Calculated properties

PBEsol run on low-cristobalite SiO2(101) (single-silanol coverage: 4.9 nm⁻²), band of the bend of OH bonded to Si (the higher in wavenumber of 2 such; one mode per cell) at the reacting site before the step O-Ru(C5H5)* + H2O → O-Ru(OH)* + CpH (earlier: RuCp2 binds at O-H and loses Cp as CpH), cell area 1.6 nm² (remark: such values missed their lab check in r2SCAN+rVV10) finished: ν̃_harm = 1052 cm⁻¹